Computed values

According to WC, CaZnGa4O8 in F-43m, #216 has an effective mass of electrons of 0.24 m0.
According to HSE, AuGaSe2 in I-42d, #122 (remark: doubtful: the gap is so narrow that the bands may be inverted) has an effective mass of electrons of 0.04 m0.
At the LDA level, Be2CdZnSe4 in R3m, #160 shows an effective mass of electrons of 0.14 m0.
According to GGA-PBEsol, PdTl2Br6 in Fm-3m, #225 (remark: doubtful: the gap is so narrow that the bands may be inverted) has an effective mass of electrons of 0.31 m0.